{"formula": "bare Ir(111)", "case": "ordered monolayer of the thiol C12H26S (R-SH → RS* + ½ H2, R = dodecyl)", "xc": "BEEF-vdW on rev-vdW-DF2 geometries", "remark": "not checked against measurements; a thicker slab probably binds a little more strongly; a small difference, which magnifies errors", "reaction energy per added molecule (on going from 3.93 to 4.49 per nm², negative if favourable) [eV]": -2.1, "reaction energy per added molecule (on going from 4.49 to 5.24 per nm², negative if favourable) [eV]": -2.2}
{"formula": "hydroxylated hexagonal La2O3(0001), with 10.0 OH per nm²", "case": "inhibitor layer of aniline (bound by aniline + OH* → C6H6N* + H2O), 1.20 nm² cell", "xc": "ωB97M-V//r2SCAN+rVV10", "remark": "r2SCAN+rVV10 missed its lab check on layers' densities and losses; sensitive to the site; the slab has a lower form", "reaction energy per added molecule (from 0 to 0.8 per nm²) [eV]": 0.16, "reaction energy per added molecule (from 0.8 to 1.7 per nm²) [eV]": 0.27, "reaction energy per added molecule (from 1.7 to 2.5 per nm²) [eV]": 0.28}
{"formula": "W (110), bare", "case": "inhibitor layer of ethanol (bound by EtOH → C2H5O* + ½ H2), surface cell area 1.48 nm²", "xc": "optB88-vdW//r2SCAN+rVV10", "remark": "r2SCAN+rVV10 missed its lab check on layers' densities and losses", "reaction energy per added molecule (from 5.4 to 6.1 per nm²) [eV]": -0.94, "reaction energy per added molecule (from 6.1 to 6.7 per nm²) [eV]": -0.96, "reaction energy per added molecule (from 6.7 to 7.4 per nm²) [eV]": -0.21}
{"formula": "bare (101) surface of anatase TiO2", "case": "ordered monolayer of the phosphonic acid C12H27O3P (R-PO(OH)2 → RPO3H* + H*, R = dodecyl, H* on a surface anion)", "xc": "rev-vdW-DF2", "remark": "not checked against measurements; a small difference, which magnifies errors", "reaction energy per added molecule (on going from 2.58 to 3.45 per nm², negative if favourable) [eV]": -2.8}
{"formula": "bare Pt(111)", "case": "inhibitor layer of bis(dimethylamino)dimethylsilane (bound by SiMe2(NMe2)2 → SiC6H17N2* + ½ H2), 1.67 nm² cell", "xc": "RPBE//r2SCAN+rVV10", "remark": "r2SCAN+rVV10 missed its lab check on layers' densities and losses", "reaction energy per added molecule (from 0 to 0.6 per nm²) [eV]": 0.84}
{"formula": "a-HfO2 slab with 6.7 surface OH per nm²", "case": "inhibitor layer of hexanethiol (bound by HexSH + OH* → C6H13S* + H2O), surface cell area 1.19 nm²", "xc": "HSE06-D3(BJ)//r2SCAN+rVV10", "remark": "r2SCAN+rVV10 missed its lab check on layers' densities and losses; one patch of a glass that a learned potential made", "reaction energy per added molecule (from 0 to 0.8 per nm²) [eV]": -0.76, "reaction energy per added molecule (from 0.8 to 1.7 per nm²) [eV]": -0.61, "reaction energy per added molecule (from 1.7 to 2.5 per nm²) [eV]": -0.07, "reaction energy per added molecule (from 2.5 to 3.3 per nm²) [eV]": -0.25}
{"formula": "bare Cu(111)", "case": "ordered monolayer of the phosphonic acid C12H24F3O3P (R-PO(OH)2 → RPO3H* + ½ H2, R = 12,12,12-trifluorododecyl)", "xc": "rev-vdW-DF2", "remark": "not checked against measurements; a small difference, which magnifies errors", "reaction energy per added molecule (on going from 3.04 to 3.64 per nm², negative if favourable) [eV]": -2.5, "reaction energy per added molecule (on going from 3.64 to 4.55 per nm², negative if favourable) [eV]": -2.3}
{"formula": "methylated amorphous SiO2 with 2.8 × 10¹⁴ Si-CH3/cm² and 1.4 × 10¹⁴ OH/cm² (SiOCH model)", "case": "inhibitor layer of aniline (bound by aniline → C6H6N* + H*, opening a bond of the surface), surface cell area 1.45 nm²", "xc": "optB88-vdW//r2SCAN+rVV10", "remark": "r2SCAN+rVV10 missed its lab check on layers' densities and losses; one patch of a glass that a learned potential made; sensitive to the site; the slab may have a lower form; this layer may not form", "reaction energy per added molecule (from 0 to 0.7 per nm²) [eV]": -1.04, "reaction energy per added molecule (from 0.7 to 1.4 per nm²) [eV]": -0.81, "reaction energy per added molecule (from 1.4 to 2.1 per nm²) [eV]": -0.54, "reaction energy per added molecule (from 2.1 to 2.8 per nm²) [eV]": -0.36, "reaction energy per added molecule (from 2.8 to 3.4 per nm²) [eV]": -0.58, "reaction energy per added molecule (from 3.4 to 4.1 per nm²) [eV]": -0.36}
{"formula": "Mo (110), bare", "case": "inhibitor layer of methoxytrimethylsilane (bound by SiMe3(OMe) → SiC4H11O* + ½ H2), surface cell area 1.54 nm²", "xc": "RPBE//r2SCAN+rVV10", "remark": "r2SCAN+rVV10 missed its lab check on layers' densities and losses", "reaction energy per added molecule (from 0 to 0.7 per nm²) [eV]": 0.14, "reaction energy per added molecule (from 0.7 to 1.3 per nm²) [eV]": 0.54, "reaction energy per added molecule (from 1.3 to 2 per nm²) [eV]": 0.23, "reaction energy per added molecule (from 2 to 2.6 per nm²) [eV]": 0.74}
{"formula": "bare TiN(100)", "case": "inhibitor layer of acetic acid (bound by AcOH → C2H3O2* + ½ H2), 1.78 nm² cell", "xc": "r2SCAN+rVV10", "remark": "this method missed its lab check on layers' densities and losses", "reaction energy per added molecule (from 0 to 0.6 per nm²) [eV]": -2.52, "reaction energy per added molecule (from 0.6 to 1.1 per nm²) [eV]": -2.57, "reaction energy per added molecule (from 1.1 to 1.7 per nm²) [eV]": -2.55, "reaction energy per added molecule (from 1.7 to 2.2 per nm²) [eV]": -2.58, "reaction energy per added molecule (from 2.2 to 3.4 per nm²) [eV]": -2.57, "reaction energy per added molecule (from 3.4 to 3.9 per nm²) [eV]": -2.56}
{"formula": "a-Al2O3 slab with 7.2 surface OH per nm²", "case": "inhibitor layer of imidazole (bound by imidazole → imidazole*), surface cell area 1.11 nm²", "xc": "ωB97M-V//r2SCAN+rVV10", "remark": "r2SCAN+rVV10 missed its lab check on layers' densities and losses; one patch of a glass that a learned potential made; the slab has a lower form", "reaction energy per added molecule (from 0 to 0.9 per nm²) [eV]": -1.59}
{"formula": "bare wurtzite ZnO(10-10)", "case": "ordered monolayer of the thiol C4H10S (R-SH → RS* + H*, R = butyl, H* on a surface anion)", "xc": "r2SCAN+rVV10 on rev-vdW-DF2 geometries", "remark": "not checked against measurements; a small difference, which magnifies errors", "reaction energy per added molecule (on going from 2.98 to 3.98 per nm², negative if favourable) [eV]": -2.0, "reaction energy per added molecule (on going from 3.98 to 4.47 per nm², negative if favourable) [eV]": -1.4}
{"formula": "Si(111), with one H on each top Si atom", "case": "ordered monolayer of the alkyne C12H5F17 (Si-H* + R-C≡CH → Si-CH=CHR*, R = 1H,1H,2H,2H-perfluorodecyl)", "xc": "r2SCAN+rVV10 on rev-vdW-DF2 geometries", "remark": "not checked against measurements; a small difference, which magnifies errors", "reaction energy per added molecule (on going from 2.23 to 2.61 per nm², negative if favourable) [eV]": -2.4, "reaction energy per added molecule (on going from 2.61 to 3.13 per nm², negative if favourable) [eV]": -4.0}
{"formula": "amorphous InGaZnO4 with 6.9 OH per nm²", "case": "inhibitor layer of aniline (bound by aniline + OH* → C6H6N* + H2O), 1.16 nm² cell", "xc": "optB88-vdW//r2SCAN+rVV10", "remark": "r2SCAN+rVV10 missed its lab check on layers' densities and losses; one patch of a glass that a learned potential made; sensitive to the site; the slab has a lower form", "reaction energy per added molecule (from 0 to 0.9 per nm²) [eV]": -0.41, "reaction energy per added molecule (from 0.9 to 1.7 per nm²) [eV]": -0.19, "reaction energy per added molecule (from 1.7 to 2.6 per nm²) [eV]": -0.27, "reaction energy per added molecule (from 2.6 to 3.4 per nm²) [eV]": -0.07, "reaction energy per added molecule (from 3.4 to 4.3 per nm²) [eV]": 0.07, "reaction energy per added molecule (from 4.3 to 5.2 per nm²) [eV]": 0.59}
{"formula": "β-Si3N4(0001) surface with OH and NH densities of 6.0 and 6.0 nm⁻², respectively", "case": "inhibitor layer of butanal (bound by butanal + H* → C4H9O*), surface cell area 1.50 nm²", "xc": "r2SCAN+rVV10", "remark": "this method missed its lab check on layers' densities and losses; the slab has a lower form; this layer may not form", "reaction energy per added molecule (from 4 to 4.7 per nm²) [eV]": -0.61, "reaction energy per added molecule (from 4.7 to 5.3 per nm²) [eV]": -0.82, "reaction energy per added molecule (from 5.3 to 6 per nm²) [eV]": -0.49, "reaction energy per added molecule (from 6 to 6.7 per nm²) [eV]": 4.03}
{"formula": "bare monoclinic ZrO2(-111)", "case": "ordered monolayer of the thiol C6H6S (R-SH → RS* + H*, R = phenyl, H* on a surface anion)", "xc": "optB88-vdW on rev-vdW-DF2 geometries", "remark": "not checked against measurements; a small difference, which magnifies errors; at one density or more, protons moved, so the layer isn't quite the equation's product", "reaction energy per added molecule (on going from 2.25 to 4.51 per nm², negative if favourable) [eV]": -0.9}